First-principles data

| Crystal | Case | Functional | Remark | Interaction potential at an internuclear distance of 0.4 Å [eV] | Interaction potential at an internuclear distance of 0.45 Å [eV] | Interaction potential at an internuclear distance of 0.5 Å [eV] | Interaction potential at an internuclear distance of 0.6 Å [eV] | Interaction potential at an internuclear distance of 0.7 Å [eV] | Interaction potential at an internuclear distance of 0.8 Å [eV] |
|---|---|---|---|---|---|---|---|---|---|
| isolated neutral Cs–Bi diatomic system | lowest-energy state found, with respect to the isolated atoms | scalar-relativistic ωB97M-V | not checked against measurements | 9535.1 | 6726.4 | 4904.6 | 2740.0 | 1607.4 | 995.8 |